Compound & Space group & Theory & Result \\
\hline
UI2Br2 & C2/c & r²SCAN+rVV10 & DOS effective mass m$_d$* of the conduction band 3.3 m0; effective density of states in the conduction band at 300 K 1.5e+20 cm⁻³; ΔE to next CB (same spin) 0.08 eV; spin splitting between the conduction band edges 1.02 eV; effective hole mass 11 m0; density-of-states mass m$_d$* for holes 6.2 m0 \\
NaCa$_2$ScBr$_8$ & #10 & r²SCAN+rVV10 & DOS effective mass m$_d$* of the conduction band 12 m0; effective density of states in the conduction band at 300 K 1.1e+21 cm⁻³; energy difference between the first and second conduction bands 0.00 eV; effective hole mass 3.4 m0; density-of-states mass m$_d$* for holes 3.8 m0; effective valence band density of states (300 K) 1.8e+20 cm⁻³ \\
SrCu$_2$S$_2$ & #62 & r2SCAN & DOS effective mass m$_d$* of the conduction band 0.29 m0; effective density of states in the conduction band at 300 K 3.9e+18 cm⁻³; energy difference between the first and second conduction bands 0.34 eV; effective hole mass 0.85 m0; density-of-states mass m$_d$* for holes 1.2 m0; effective valence band density of states (300 K) 3.2e+19 cm⁻³ \\
BaB$_2$O$_4$ & #60 & r2SCAN & DOS effective mass m$_d$* of the conduction band 0.55 m0; effective density of states in the conduction band at 300 K 1e+19 cm⁻³; energy difference between the first and second conduction bands 0.57 eV; effective hole mass 3.9 m0; density-of-states mass m$_d$* for holes 8.3 m0; effective valence band density of states (300 K) 6e+20 cm⁻³ \\
C$_2$H$_{20}$CdN$_6$O$_{12}$S$_2$ & #2 & r²SCAN+rVV10 & DOS effective mass m$_d$* of the conduction band 0.74 m0; effective density of states in the conduction band at 300 K 1.6e+19 cm⁻³; energy difference between the first and second conduction bands 0.94 eV; effective hole mass 6.4 m0; density-of-states mass m$_d$* for holes 9.1 m0; effective valence band density of states (300 K) 6.9e+20 cm⁻³ \\
Ga$_2$SnGeS$_6$ & #43 & r²SCAN+rVV10 & DOS effective mass m$_d$* of the conduction band 2.1 m0; effective density of states in the conduction band at 300 K 7.5e+19 cm⁻³; energy difference between the first and second conduction bands 0.00 eV; effective hole mass 1.9 m0; density-of-states mass m$_d$* for holes 2.7 m0; effective valence band density of states (300 K) 1.1e+20 cm⁻³ \\
RuSi$_4$P$_4$ & #1 & r2SCAN & DOS effective mass m$_d$* of the conduction band 0.96 m0; effective density of states in the conduction band at 300 K 2.4e+19 cm⁻³; energy difference between the first and second conduction bands 0.16 eV; effective hole mass 1.2 m0; density-of-states mass m$_d$* for holes 1.4 m0; effective valence band density of states (300 K) 4.2e+19 cm⁻³ \\
NaO$_2$ & #61 & r2SCAN & DOS effective mass m$_d$* of the conduction band 2.1 m0; effective density of states in the conduction band at 300 K 7.4e+19 cm⁻³; ΔE to next CB (same spin) 0.25 eV; spin splitting between the conduction band edges 4.41 eV; effective hole mass 5.1 m0; density-of-states mass m$_d$* for holes 5.1 m0 \\
AlAsO4 & C2221 & r2SCAN & DOS effective mass m$_d$* of the conduction band 0.53 m0; effective density of states in the conduction band at 300 K 9.8e+18 cm⁻³; energy difference between the first and second conduction bands 2.07 eV; effective hole mass 3.8 m0; density-of-states mass m$_d$* for holes 3.2 m0; effective valence band density of states (300 K) 1.5e+20 cm⁻³ \\
Co$_2$P$_5$O$_{16}$ & #13 & r²SCAN+U & DOS effective mass m$_d$* of the conduction band 7.0 m0; effective density of states in the conduction band at 300 K 4.7e+20 cm⁻³; ΔE to next CB (same spin) 0.00 eV; spin splitting between the conduction band edges 2.42 eV; effective hole mass 4.1 m0; density-of-states mass m$_d$* for holes 4.9 m0 \\
BaHgPaBr6 & P-31c & r²SCAN+rVV10 & DOS effective mass m$_d$* of the conduction band 15 m0; effective density of states in the conduction band at 300 K 1.5e+21 cm⁻³; ΔE to next CB (same spin) 0.00 eV; spin splitting between the conduction band edges 0.45 eV; density-of-states mass m$_d$* for holes 14 m0; effective valence band density of states (300 K) 1.3e+21 cm⁻³ \\
C$_{12}$H$_8$Ca$_2$O$_6$ & #14 & r²SCAN+rVV10 & DOS effective mass m$_d$* of the conduction band 11 m0; effective density of states in the conduction band at 300 K 9.4e+20 cm⁻³; energy difference between the first and second conduction bands 0.00 eV; effective hole mass 5.1 m0; density-of-states mass m$_d$* for holes 7.4 m0; effective valence band density of states (300 K) 5.1e+20 cm⁻³ \\
HgS & #70 & r²SCAN+rVV10 & DOS effective mass m$_d$* of the conduction band 0.17 m0; effective density of states in the conduction band at 300 K 1.8e+18 cm⁻³; energy difference between the first and second conduction bands 1.86 eV; effective hole mass 0.45 m0; density-of-states mass m$_d$* for holes 0.95 m0; effective valence band density of states (300 K) 2.3e+19 cm⁻³ \\
K$_7$PbBi$_2$B$_{15}$O$_{30}$ & #155 & r2SCAN & DOS effective mass m$_d$* of the conduction band 7.2 m0; effective density of states in the conduction band at 300 K 4.9e+20 cm⁻³; energy difference between the first and second conduction bands 0.10 eV; effective hole mass 1.5 m0; density-of-states mass m$_d$* for holes 1.4 m0; effective valence band density of states (300 K) 4.1e+19 cm⁻³ \\
K$_2$MoCl$_2$F$_4$ & #12 & r²SCAN+U & DOS effective mass m$_d$* of the conduction band 11 m0; effective density of states in the conduction band at 300 K 8.7e+20 cm⁻³; ΔE to next CB (same spin) 2.14 eV; spin splitting between the conduction band edges 1.06 eV; effective hole mass 9.7 m0; density-of-states mass m$_d$* for holes 8.0 m0 \\
Li$_2$Cu$_2$NpS$_4$ & #12 & r2SCAN & DOS effective mass m$_d$* of the conduction band 2.8 m0; effective density of states in the conduction band at 300 K 1.2e+20 cm⁻³; ΔE to next CB (same spin) 0.07 eV; effective hole mass 1.3 m0; density-of-states mass m$_d$* for holes 2.4 m0; effective valence band density of states (300 K) 9.3e+19 cm⁻³ \\
YbPO$_4$ & #88 & r2SCAN & DOS effective mass m$_d$* of the conduction band 31 m0; effective density of states in the conduction band at 300 K 4.3e+21 cm⁻³; ΔE to next CB (same spin) 0.00 eV; effective hole mass 4.7 m0; density-of-states mass m$_d$* for holes 6.9 m0; effective valence band density of states (300 K) 4.6e+20 cm⁻³ \\
Cs2RbUF8 & I-4m2 & r²SCAN+U & DOS effective mass m$_d$* of the conduction band 31 m0; effective density of states in the conduction band at 300 K 4.4e+21 cm⁻³; ΔE to next CB (same spin) 0.00 eV; spin splitting between the conduction band edges 0.71 eV; density-of-states mass m$_d$* for holes 16 m0; effective valence band density of states (300 K) 1.6e+21 cm⁻³ \\
TiPO4 & Pnma & r²SCAN+U & DOS effective mass m$_d$* of the conduction band 4.5 m0; effective density of states in the conduction band at 300 K 2.4e+20 cm⁻³; ΔE to next CB (same spin) 0.00 eV; spin splitting between the conduction band edges 0.66 eV; effective hole mass 7.9 m0; density-of-states mass m$_d$* for holes 15 m0 \\
LiMnCr$_2$F$_8$ & #35 & r²SCAN+U & DOS effective mass m$_d$* of the conduction band 7.4 m0; effective density of states in the conduction band at 300 K 5.1e+20 cm⁻³; ΔE to next CB (same spin) 0.00 eV; spin splitting between the conduction band edges 0.92 eV; effective hole mass 41 m0; density-of-states mass m$_d$* for holes 20 m0 \\
Tl$_3$Bi$_2$NpTe$_6$ & #12 & r²SCAN+rVV10 & DOS effective mass m$_d$* of the conduction band 0.30 m0; effective density of states in the conduction band at 300 K 4.2e+18 cm⁻³; ΔE to next CB (same spin) 0.28 eV; effective hole mass 0.85 m0; density-of-states mass m$_d$* for holes 1.3 m0; effective valence band density of states (300 K) 3.6e+19 cm⁻³ \\
Rb2Ni2UTe4 & P-1 & r²SCAN+rVV10 & DOS effective mass m$_d$* of the conduction band 4.4 m0; effective density of states in the conduction band at 300 K 2.3e+20 cm⁻³; ΔE to next CB (same spin) 0.04 eV; effective hole mass 1.6 m0; density-of-states mass m$_d$* for holes 4.6 m0; effective valence band density of states (300 K) 2.4e+20 cm⁻³ \\
Cs3KMo2S8 & P-3m1 & r²SCAN+rVV10 & DOS effective mass m$_d$* of the conduction band 4.0 m0; effective density of states in the conduction band at 300 K 2e+20 cm⁻³; energy difference between the first and second conduction bands 0.09 eV; effective hole mass 2.5 m0; density-of-states mass m$_d$* for holes 5.7 m0; effective valence band density of states (300 K) 3.4e+20 cm⁻³ \\
Y$_2$Br$_2$F & #12 & r²SCAN+rVV10 & DOS effective mass m$_d$* of the conduction band 4.6 m0; effective density of states in the conduction band at 300 K 2.5e+20 cm⁻³; energy difference between the first and second conduction bands 0.01 eV; effective hole mass 2.7 m0; density-of-states mass m$_d$* for holes 4.3 m0; effective valence band density of states (300 K) 2.2e+20 cm⁻³ \\